DFT results

DD-PBE0 on r2SCAN geometries run on an extra Ga atom in amorphous Si3N4, charge +1, mean over cells (remark: not checked against measurements; a learned potential made the glass; an electronic state is unsure; the guest binds to a flaw of the glass in some cells; a lower path may be missing) finished: barrier to migrate 10 Å from its lowest site = 4.57 eV